Q: What does r²SCAN give for TlHF2 (C2/m)?
A: The electron band mass is 0.58 m₀.

Task: estimate the r²SCAN result for a neutral S vacancy (site 2 of 6) in MgCd2S3 (Cm) (36-atom cell, from the pure elements).
Answer: defect formation enthalpy ΔH_f 3.04 eV

Task: estimate the HSE result for a neutral nitrogen vacancy (next to 1 Sc and 5 Y) in Y3Sc2GaN6 (Cm) (36-site supercell, all Δμ = 0 relative to the elemental phases) (remark: doubtful: it includes the strain energy of another functional's geometry).
Answer: defect formation enthalpy ΔH_f 3.93 eV

Task: estimate the HISS result for a (0 0 1) slab of TlTaSe3 (Pnma) (7.4 Å thick).
Answer: calculated E_gap 1.20 eV